Simulation summary

When Cs6OSe2 (P-3m1) (at 0.5 GPa) is calculated with mBEEF, the cell volume per atom is 39.5 A^3/atom.
We ran r²SCAN on BaBiSe2F (P4/nmm, #129) and found that its cell volume per atom is 27.3 A^3/atom.